Calculated properties

Bi₂Rh (P2₁/c), (100) surface plane, alternative termination by r2SCAN+rVV10 -> E_vac − EF 4.46 eV
FeS₂ (I4̄2d), (100) surface plane by r2SCAN+rVV10 -> E_vac − EF 5.64 eV
NiMnTi₂Si₂ (P2₁/m), (101) surface plane by r2SCAN+rVV10 -> E_vac − EF 4.15 eV
Fe₅Ti₄Gd (P4/m), (120) surface plane by r2SCAN -> E_vac − EF 3.76 eV
CoMo (P2₁/m), (013) surface plane by r2SCAN -> E_vac − EF 4.73 eV
PdSc₂Ge (P2₁/m), (112̄) surface plane by r2SCAN -> E_vac − EF 4.01 eV
TiCr₂CN₂ (P3̄m1), (011̄2) surface plane by r2SCAN -> E_vac − EF 3.74 eV
CoTa₂B₂ (P4/mbm), (211) surface plane by PBEsol -> E_vac − EF 4.42 eV
YFeGeSi (Cmcm), (150) surface by r2SCAN -> E_vac − EF 4.04 eV
fluorite-type TiH₂, (110) surface plane by r2SCAN -> E_vac − EF 3.69 eV
Re₂IrRhCu₂S₈ (I4̄), (100) surface plane by r2SCAN -> E_vac − EF 4.88 eV
W₄TiSiB₂ (I4/mcm), (102) surface plane by r2SCAN -> E_vac − EF 4.36 eV
Fe₄NaN₄ (R3̄m), (011̄5) surface plane by r2SCAN -> E_vac − EF 3.85 eV
Al₄Co₂Mn (R3̄m), (112̄0) surface plane by r2SCAN -> E_vac − EF 4.67 eV
RhV (I4₁/amd), (111) surface plane by r2SCAN -> E_vac − EF 4.26 eV
Zr₃O (R3̄m), (101̄0) surface plane by r2SCAN -> E_vac − EF 3.98 eV